Ag at the Σ5 (210)[001] symmetric tilt grain boundary in fcc Ir (substituting for Ir, 1.21 solute atoms per nm²) was studied in r²SCAN, where its minimum Ag-Ir distance equals 2.86 Å, its Bader charge of the Ag solute equals 0.22 e and its extra boundary-normal displacement of the grains compared with the clean boundary (positive = expansion) equals 0.03 Å.